{"compound": "β-Si₃N₄(0001) with Si-H and NH surface densities of 6.0 and 6.0 nm⁻²", "system": "reaction Si-H* + MoF6 → Si-F* + MoHF5, 1.50 nm² of surface per supercell", "method": "r2SCAN+rVV10", "Si-F distance at the transition state (a bond that the reaction forms) [Å]": 1.93, "Mo-H distance at the transition state (a bond that the reaction forms) [Å]": 1.84, "Si-H distance at the transition state (a bond that the reaction breaks) [Å]": 1.78, "Mo-F distance at the transition state (a bond that the reaction breaks) [Å]": 2.05, "lower bound on the transition state's imaginary frequency [cm-1]": 128, "zero-point correction to the transition-state energy (relative to the separated reactants) [eV]": 0.00}
{"compound": "wurtzite-type CoO(0001) surface with a bridging OH coverage of 5.7 nm⁻² (model of the native oxide of Co)", "system": "MoCl5 adsorbed on a full inhibitor layer of 3-hexyne (bound by hexyne + H* → C6H11*; 2.8 per nm²), less one molecule per cell,, 1.40 nm² of surface per supercell", "method": "transition-state theory on rev-vdW-DF2//r2SCAN+rVV10", "remark": "not checked against measurements; this method nearly closes the oxide's gap; with estimated vibrations", "Arrhenius activation energy of molecular desorption (400 °C) [eV]": 2.43, "log10 of the rate constant of molecular desorption in s⁻¹ (250 °C)": -5.7, "log10 of the rate constant of molecular desorption in s⁻¹ (400 °C)": -0.5, "log10 of the rate constant of molecular desorption in s⁻¹ (550 °C)": 2.8}